First-principles data

We ran r2SCAN+rVV10 on monoclinic C3H8INO2 (space group P21/c) and found that its closest H–O contact distance is 1.00 Å, its closest H–N contact distance is 1.03 Å, its closest C–H contact distance is 1.09 Å, its closest C–O contact distance is 1.22 Å and its closest H–I contact distance is 2.39 Å.

When orthorhombic VWO4 (space group Pna21) is calculated with r2SCAN+U, the average vanadium spin moment with its induced spin polarisation included is 2 μB and the average tungsten spin moment with its induced spin polarisation included is 1 μB.

When tetragonal Ta4Nb3Cr (space group P4/mmm) is calculated with r²SCAN, the average volume of tantalum atoms by Bader partitioning is 18.2 Å^3, the average volume of niobium atoms by Bader partitioning is 17.0 Å^3 and the average volume of chromium atoms by Bader partitioning is 14.2 Å^3.

When monoclinic MnPtTe4 (space group C2/m) is calculated with r2SCAN+rVV10, the ΔH_f is -0.39 eV per atom.